Calculated properties

## hafnium monosilicide (Pnma, #62), Hf excess of 0.2 at.%
RPBE + transition-state theory with r2SCAN vibrations results
remark: the same calculation in r2SCAN missed its lab check on diffusion in compounds; a lower path may exist
E$_{a}$ of Hf net-transport diffusivity (not tracer) at 300 °C, ∥ c: 2.98 eV
lg D of Hf parallel to c at 100 °C, mass-transport diffusivity rather than tracer diffusivity, D in cm² s⁻¹: -46.8
lg D of Hf parallel to c at 300 °C, mass-transport diffusivity rather than tracer diffusivity, D in cm² s⁻¹: -32.3
lg D of Hf parallel to c at 400 °C, mass-transport diffusivity rather than tracer diffusivity, D in cm² s⁻¹: -28.5

## dihafnium silicide (I4/mcm, #140), Si excess of 0.2 at.%
PBEsol + transition-state theory with r2SCAN vibrations results
remark: the same calculation in r2SCAN missed its lab check on diffusion in compounds; a lower path may exist
E$_{a}$ of Hf net-transport diffusivity (not tracer) at 300 °C, ∥ c: 4.29 eV
lg D of Hf parallel to c at 100 °C, mass-transport diffusivity rather than tracer diffusivity, D in cm² s⁻¹: -62.1
lg D of Hf parallel to c at 300 °C, mass-transport diffusivity rather than tracer diffusivity, D in cm² s⁻¹: -41.9
lg D of Hf parallel to c at 400 °C, mass-transport diffusivity rather than tracer diffusivity, D in cm² s⁻¹: -36.3

## HfAl intermetallic (Cmcm, #63), Hf excess of 0.2 at.%
PBEsol + transition-state theory with r2SCAN vibrations results
remark: the same calculation in r2SCAN missed its lab check on diffusion in compounds; a lower path may exist
E$_{a}$ of the net-transport (non-tracer) diffusivity of Hf along b at 300 °C: 3.50 eV
log10 of the mass-transport (non-tracer) diffusion coefficient of Hf along the b axis in cm²/s at 100 °C: -51.0
log10 of the mass-transport (non-tracer) diffusion coefficient of Hf along the b axis in cm²/s at 300 °C: -34.5
log10 of the mass-transport (non-tracer) diffusion coefficient of Hf along the b axis in cm²/s at 400 °C: -30.0